Calculations on a (10-10)-oriented surface of trigonal ordered ZnTe0.5Se0.5 (P3m1, no. 156) (ZnSe-terminated, with ZnTe beneath, from the bulk band edges) with r2SCAN+rVV10 yield an ionization energy of 5.33 eV.